Computed values

## gaseous Mo(allyl)(CO)⁺, quintet, cation of: (allyl)(carbonyl)molybdenum
PBE0-D3(BJ)//ωB97X-D3(BJ) results
remark: a ground state's spin is unsure
electronic energy of the triplet relative to the quintet: 0.03 eV

## gaseous NiO2, name: nickel dioxide
r²SCAN-D4//ωB97X-D3(BJ) results
remark: the triplet is spin-contaminated, so the true gap may differ much; a ground state's spin is unsure
electronic energy of the triplet relative to the quintet: -0.21 eV

## gaseous FeBr(CO)3⁺, quintet, cation of: bromotricarbonyliron
ωB97M-V//ωB97X-D3(BJ) results
electronic energy of the triplet relative to the quintet: 0.43 eV

## gaseous NbF, name: niobium monofluoride
ωB97M-V//ωB97X-D3(BJ) results
remark: the triplet is spin-contaminated, so the true gap may differ much
electronic energy of the triplet relative to the quintet: 0.47 eV

## gaseous CoCl(NH2)⁺, quintet, cation of: amidochlorocobalt
B2GP-PLYP-D3(BJ)//ωB97X-D3(BJ) results
remark: the triplet is spin-contaminated, so the true gap may differ much; a ground state's spin is unsure
electronic energy of the triplet relative to the quintet: 0.02 eV

## gaseous Ru(NH2)⁺, quintet, cation of: amidoruthenium
ωB97M-V//ωB97X-D3(BJ) results
electronic energy of the triplet relative to the quintet: 0.25 eV

## gaseous Os(OH)⁻, quintet, anion of: hydroxoosmium
PBE0-D3(BJ)//ωB97X-D3(BJ) results
electronic energy of the triplet relative to the quintet: 0.39 eV

## gaseous FeOBr⁺, quintet, cation of: bromooxoiron
B2GP-PLYP-D3(BJ)//ωB97X-D3(BJ) results
remark: the triplet is spin-contaminated, so the true gap may differ much; spin-contaminated
electronic energy of the triplet relative to the quintet: 0.46 eV

## gaseous RuI3⁺, quintet, cation of: ruthenium triiodide
B2GP-PLYP-D3(BJ)//ωB97X-D3(BJ) results
remark: a ground state's spin is unsure
electronic energy of the triplet relative to the quintet: 0.07 eV

## gaseous WH3⁺, quintet, rearranged, cation of: tungsten trihydride
B2GP-PLYP-D3(BJ)//ωB97X-D3(BJ) results
remark: a ground state's spin is unsure
electronic energy of the triplet relative to the quintet: 0.16 eV

## gaseous ReCl3, name: rhenium trichloride
B2GP-PLYP-D3(BJ)//ωB97X-D3(BJ) results
electronic energy of the triplet relative to the quintet: 0.10 eV

## gaseous CoO⁻, quintet, anion of: cobalt monoxide
B2GP-PLYP-D3(BJ)//ωB97X-D3(BJ) results
remark: the triplet is spin-contaminated, so the true gap may differ much; a ground state's spin is unsure
electronic energy of the triplet relative to the quintet: 0.33 eV